Calculated properties

DFT-r2SCAN predicts that La2TiZnTa2O2 (space group P-4m2) has a density of states within about 0.2 eV of the Fermi level of 1.268 states/eV per atom.
DFT-r2SCAN predicts that paraelectric BaAl2O4 (remark: doubtful) has a hole mass (harmonic mean over directions) of 3.174 m_e.
AM05 predicts that Hf2CrMn3 (space group #166) has a net moment of 0.3 μB/atom.
MACE-MPA-0 (machine-learned potential) gives BaCaCu8P4 (space group #12) a volume of 17 Å³/atom.
PBE0 predicts that Bi2Sb4SeTe8 (space group P3m1) (+6.75% shear strain between [1-100] and [11-20]) has a calculated smallest direct gap of 0.848 eV.
DFT-PBEsol gives LaMnSbO6 (space group #149) (at 6 GPa) a change in volume of -3.740 %.
DFT-r2SCAN gives Re3TiS4Te4 (space group #160) a volume of 22 Å³/atom.
N12 predicts that NiIn5 (space group #140) (-0.75% biaxial strain in the (001) plane) has a density of states within about 0.4 eV of the Fermi level of 0.377 states/eV per atom.
DFT-r2SCAN gives KClF6 (space group #166) an energy of formation of -1.3 eV/atom.
r2SCAN+D3(BJ) predicts that TiV3In2Ge2 (space group #156) has a calculated band gap of 0.0 eV.
DFT-HSE06 predicts that HfWSe4 (space group #10) (+1.5% biaxial strain in the (001) plane) has a calculated band gap of 0.0 eV.
DFT-r2SCAN predicts that Ti3Pd2Ni2P4 (space group Pm) (on the lattice of Zr3Pd2Ni2P4) has a mean distance to the nearest neighbour of 2.404 Å and a mean distance from the Ti site to its first shell of neighbours of 2.906 Å.
DFT-r2SCAN predicts that SrCaS2O8 (space group #148) (+1.6% uniaxial strain along [0001], other dimensions held) has a mean electron mass of 0.49 m_e.
DFT-PBEsol predicts that NaGaAsH (space group #186) has a shear modulus (Hill average) of 24.72 GPa, a Young's modulus (Hill average) of 60.49 GPa, an elastic constant C11 of 100.2 GPa, an elastic constant C12 of 30.35 GPa and an elastic constant C13 of 16.87 GPa.
DFT-r2SCAN predicts that Zr2Ir2Al3Ga (space group #8) (+2% biaxial strain in the (010) plane) has a volume of 17 Å³/atom.
optB86b-vdW predicts that LuAuP2 (space group #129) has a density of states within about 0.2 eV of the Fermi level of 0.339 states/eV per atom.
PET-OMat-S (machine-learned potential) predicts that FeCo4Ni (space group P6/mmm) (remark: without LO-TO splitting) has a top optical phonon of 293 cm-1.
DFT-HSE06 predicts that Ag4Co3IrTe8 (space group R-3m) (-1% biaxial strain in the (0001) plane) has a volume of 25 Å³/atom.
MACE-MPA-0 (machine-learned potential) predicts that BiPb2TaO6 (space group #87) has a lowest optical phonon at the zone centre (negative if imaginary) of -120.7 cm⁻¹.
MS1 gives MoSeTe (space group Pm) (-1.5% biaxial strain in the (001) plane) a density of states within about 0.4 eV of the Fermi level of 0.261 states/eV per atom.
DFT-HSE06 gives Sn4H8N2S2 (space group #15) (-2% biaxial strain in the (001) plane) a calculated smallest direct gap of 2.728 eV.
DFT-HSE06 predicts that VCo2Sn (space group #225) has a net moment of 0.8 μB/atom. Experimentally, it has a saturation moment per atom of 0.3 μB (L2_1).
evGW0@r2SCAN predicts that Na2ZnF4 (space group #139) has a calculated smallest direct gap of 9.884 eV.
vdW-DF gives Li6PO5Br (space group F-43m) a volume of 12 Å³/atom.
DFT-HSE06 predicts that Cu2ZnZrS4 (space group #31) has a volume of 20 Å³/atom.
PET-MAD-S 1.6 (machine-learned potential) predicts that TaRh (space group R-3m) has a lowest optical phonon at the zone centre (negative if imaginary) of 78.08 cm⁻¹.
DFT-PBEsol gives Zn2Pd6B (space group #225) a Poisson's ratio (Hill average) of 0.368, a longitudinal speed of sound in a polycrystal of 4.899 km/s, a transverse speed of sound in a polycrystal of 2.238 km/s and an elastic Debye temperature of 313.3 K.
DD-r2SCANH gives InGaO3 II (+2.25% shear strain between [11-20] and [0001]) a calculated band gap of 4.1 eV. In experiments on unstrained InGaO3 (β-Ga2O3 type, C2/m), the band gap is 3.3 eV (approximate).
DFT-r2SCAN gives Hf5C4O (space group R-3m) (on the lattice of Ti5C4O) a mean distance to the nearest neighbour of 2.139 Å and a mean distance from the Hf site to its 6 nearest neighbours of 2.163 Å.
r2SCAN+D3(BJ) gives YBrClI (space group #2) (+1% uniaxial strain along [010]) a mean electron mass of 1.26 m_e.
BLYP predicts that MgInSnPb (space group #99) has a calculated band gap of 0.0 eV.
DFT-HSE06 gives CoPtSe4 (space group #13) a calculated band gap of 0.0 eV.